Simulation summary

ordered WGe0.5Si1.5 (Imma, #74), at 1.5 GPa by DFT (PBEsol) -> calculated VBM–CBM gap 0.0 eV
GeNi2Si3Zr2 (Pm, #6) by SevenNet-l3i5 (machine-learned potential) (remark: doubtful: it relaxed to a cell whose proportions differ from the given one's by over 8%) -> Voigt–Reuss–Hill shear modulus 38.70 GPa, aggregate Young's modulus Y (VRH) 105.4 GPa